| formula | functional | interfacial energy [J m⁻²] |
|---|---|---|
| TaAl3/4H-SiC(000-1) metal-semiconductor junction | r²SCAN | 1.68 |